Simulation summary

hcp Ru (20-21)[1-210] symmetric tilt grain boundary containing Ag, areal solute density 1/0.72 nm⁻² by DFT (PBEsol) (remark: the same calculation in r2SCAN missed its lab check) => segregation energy from a substitutional site in bulk Ru (negative if bound) (most stable site) -0.97 eV
Zr at the coincidence interface of Ru(0001) with N-terminated TiN(111), substituting on the most compressed Ru site, one solute atom per 1.01 nm², matched at 16:13 surface cells, rotated by 13.9°, TiN strained by 0.3% and 0.3% by r2SCAN meta-GGA (remark: not checked against measurements; an idealized interface, with no sites tried inside the TiN) => segregation energy from a substitutional site in bulk Ru (negative if bound) -2.45 eV